Computed values

gas-phase dissociative ionization e⁻ + PEt3 → PEt2 + C2H5⁺ + 2 e⁻ by r²SCAN-D4//ωB97X-D3(BJ) (remark: not checked against measurements) → reaction threshold energy from thermochemistry at 0 K 10.96 eV
process CrOF2(g) + e⁻ → CrF2(g) + O⁺(g) + 2e⁻ by ωB97M-V//ωB97X-D3(BJ) (remark: not checked against measurements) → reaction threshold energy from thermochemistry at 0 K 18.36 eV
gas-phase dissociative electron attachment e⁻ + MoCp2(NH2) → MoCp2 + NH2⁻ by PBE0-D3(BJ)//ωB97X-D3(BJ) (remark: not checked against measurements) → reaction threshold energy from thermochemistry at 0 K 1.71 eV
gas-phase ion-pair formation e⁻ + AlH(OEt) → Al(OEt)⁺ + H⁻ + e⁻ by r²SCAN-D4//ωB97X-D3(BJ) (remark: not checked against measurements) → reaction threshold energy from thermochemistry at 0 K 9.38 eV
gas-phase ion-pair formation e⁻ + GeH2(NMe2) → GeH2⁻ + NMe2⁺ + e⁻ by B2GP-PLYP-D3(BJ)//ωB97X-D3(BJ) (remark: not checked against measurements; a ground state's spin is unsure; the ion is taken intact, though it has a lower isomer) → reaction threshold energy from thermochemistry at 0 K 9.97 eV
gas-phase dissociative ionization e⁻ + SiF2(NEt2) → SiF(NEt2)⁺ + F + 2 e⁻ by PBE0-D3(BJ)//ωB97X-D3(BJ) (remark: not checked against measurements) → reaction threshold energy from thermochemistry at 0 K 12.94 eV
gas-phase dissociative ionization e⁻ + Hf(NEt2) → Hf + NEt2⁺ (rearranged) + 2 e⁻ by PBE0-D3(BJ)//ωB97X-D3(BJ) (remark: not checked against measurements; an atom's spin-orbit lowering may be too small) → reaction threshold energy from thermochemistry at 0 K 9.01 eV
the gas-phase dissociative ionization e⁻ + InMe2(NEtMe) → InMe(NEtMe)⁺ + CH3 + 2 e⁻ by r²SCAN-D4//ωB97X-D3(BJ) (remark: not checked against measurements) → reaction threshold energy from thermochemistry at 0 K 8.36 eV
gas-phase dissociative ionization e⁻ + PH2(tBu) → PH(tBu)⁺ (rearranged) + H + 2 e⁻ by CCSD(T)//ωB97X-D3(BJ) (remark: not checked against measurements) → reaction threshold energy from thermochemistry at 0 K 10.21 eV
gas-phase DEA pathway from SiCl3(OCH2CF3) to the fragment anion OCH2CF3⁻ and its neutral counterpart SiCl3 by ωB97M-V//ωB97X-D3(BJ) (remark: not checked against measurements) → reaction threshold energy from thermochemistry at 0 K 2.58 eV
the gas-phase dissociative electron attachment e⁻ + InF2Br → InFBr⁻ + F by PBE0-D3(BJ)//ωB97X-D3(BJ) (remark: not checked against measurements) → reaction threshold energy from thermochemistry at 0 K 1.09 eV
gas-phase ion-pair formation e⁻ + SiEt2Cl → SiEtCl⁻ + C2H5⁺ + e⁻ by PBE0-D3(BJ)//ωB97X-D3(BJ) (remark: not checked against measurements) → reaction threshold energy from thermochemistry at 0 K 9.51 eV
gas-phase dissociative ionization e⁻ + SnMe2I → SnMeI + CH3⁺ + 2 e⁻ by PBE0-D3(BJ)//ωB97X-D3(BJ) (remark: not checked against measurements) → reaction threshold energy from thermochemistry at 0 K 11.41 eV
gas-phase DEA pathway from TaF(OH) to the fragment anion OH⁻ and its neutral counterpart TaF by ωB97M-V//ωB97X-D3(BJ) (remark: not checked against measurements; a ground state's spin is unsure) → reaction threshold energy from thermochemistry at 0 K 3.59 eV
gas-phase dissociative ionization e⁻ + InMe(tBu) → InMe⁺ + tBu + 2 e⁻ by r²SCAN-D4//ωB97X-D3(BJ) (remark: not checked against measurements) → reaction threshold energy from thermochemistry at 0 K 7.85 eV
the gas-phase dissociative ionization e⁻ + SnH3(NEt2) → SnH3⁺ + NEt2 + 2 e⁻ by B2GP-PLYP-D3(BJ)//ωB97X-D3(BJ) (remark: not checked against measurements) → reaction threshold energy from thermochemistry at 0 K 10.14 eV
electron-induced heterolytic cleavage MnI(CO)5 → Mn(CO)5⁺ + I⁻ in the gas phase by r²SCAN-D4//ωB97X-D3(BJ) (remark: not checked against measurements) → reaction threshold energy from thermochemistry at 0 K 7.08 eV
Bi⁻ + Cl channel of DEA to gaseous BiCl by ωB97M-V//ωB97X-D3(BJ) (remark: not checked against measurements) → reaction threshold energy from thermochemistry at 0 K 1.98 eV
gas-phase dissociative ionization e⁻ + ZnMe2(SMe2) → ZnMe2⁺ + Me2S + 2 e⁻ by r²SCAN-D4//ωB97X-D3(BJ) (remark: not checked against measurements) → reaction threshold energy from thermochemistry at 0 K 9.01 eV
the gas-phase dissociative electron attachment e⁻ + HfMeF3 → HfMeF2 + F⁻ by B2GP-PLYP-D3(BJ)//ωB97X-D3(BJ) (remark: not checked against measurements) → reaction threshold energy from thermochemistry at 0 K 3.77 eV
gas-phase dissociative electron attachment e⁻ + Rh(iPr-amd)(CO) → Rh(CO)⁻ + iPr-amd, iPr-amd: N,N'-diisopropylacetamidinato by PBE0-D3(BJ)//ωB97X-D3(BJ) (remark: not checked against measurements) → reaction threshold energy from thermochemistry at 0 K 2.05 eV
the gas-phase dissociative ionization e⁻ + SnMe3(NCO) → SnMe2(NCO) + CH3⁺ + 2 e⁻ by B2GP-PLYP-D3(BJ)//ωB97X-D3(BJ) (remark: not checked against measurements) → reaction threshold energy from thermochemistry at 0 K 12.67 eV
the gas-phase dissociative electron attachment e⁻ + As(SH) → As + SH⁻ by B2GP-PLYP-D3(BJ)//ωB97X-D3(BJ) (remark: not checked against measurements) → reaction threshold energy from thermochemistry at 0 K 0.26 eV
process MoO2I(g) + e⁻ → MoOI(g) + O⁺(g) + 2e⁻ by ωB97M-V//ωB97X-D3(BJ) (remark: not checked against measurements) → reaction threshold energy from thermochemistry at 0 K 19.82 eV
process IrHF3(g) + e⁻ → IrHF2(g) + F⁺(g) + 2e⁻ by PBE0-D3(BJ)//ωB97X-D3(BJ) (remark: not checked against measurements) → reaction threshold energy from thermochemistry at 0 K 20.23 eV
gas-phase dissociative ionization e⁻ + SbHMe2 → SbMe2 + H⁺ + 2 e⁻ by ωB97M-V//ωB97X-D3(BJ) (remark: not checked against measurements) → reaction threshold energy from thermochemistry at 0 K 16.24 eV
gas-phase DEA pathway of Ru(CO)(NH3) with Ru(CO)⁻ as the ionic fragment and NH3 as the neutral fragment by r²SCAN-D4//ωB97X-D3(BJ) (remark: not checked against measurements) → reaction threshold energy from thermochemistry at 0 K 0.05 eV
gas-phase dissociative electron attachment e⁻ + NMe2Pr → (CH3)2NCHCH2CH3⁻ + H, parent molecule: N,N-dimethylpropylamine by r²SCAN-D4//ωB97X-D3(BJ) (remark: not checked against measurements) → reaction threshold energy from thermochemistry at 0 K 4.01 eV
the gas-phase dissociative electron attachment e⁻ + ZnMe(nPr) → ZnMe + nPr⁻ by r²SCAN-D4//ωB97X-D3(BJ) (remark: not checked against measurements) → reaction threshold energy from thermochemistry at 0 K 2.89 eV
dissociative ionization channel e⁻ + Sn(SiH3)3 → Sn(SiH3)2⁺ + SiH3 + 2e⁻ (gas phase, rearranged cation) by PBE0-D3(BJ)//ωB97X-D3(BJ) (remark: not checked against measurements) → reaction threshold energy from thermochemistry at 0 K 9.31 eV
the gas-phase dissociative electron attachment e⁻ + MnS2 → MnS + S⁻ by B2GP-PLYP-D3(BJ)//ωB97X-D3(BJ) (remark: not checked against measurements) → reaction threshold energy from thermochemistry at 0 K 0.86 eV
electron-impact ion-pair formation from gas-phase Li(OH) giving Li⁺ + OH⁻ by ωB97M-V//ωB97X-D3(BJ) (remark: not checked against measurements) → reaction threshold energy from thermochemistry at 0 K 8.03 eV